formula  symmetry  functional  result
Zr3Ru2Au  P4/mmm  DFT-r2SCAN  hyperbolic bandwidth 0.00 eV; interband ε2 averaged over 800–2500 nm 38
GeVI4  C2/m  r2SCAN+U+rVV10  Ge 4s orbital occupancy per atom 2.0; occupied Ge 4s band center relative to the valence band maximum -6.95 eV; Ge 4p orbital occupancy per atom 1.9; V 3d orbital occupancy per atom 3.7; occupied V 3d band center relative to the valence band maximum -1.26 eV; I 5p orbital occupancy per atom 5.3
Au2Cs3O4  C2  DFT-r2SCAN  electron effective mass m* 7.80 m_e
ZnInSnS4  Imma  DFT-r2SCAN  E_f -0.64 eV per atom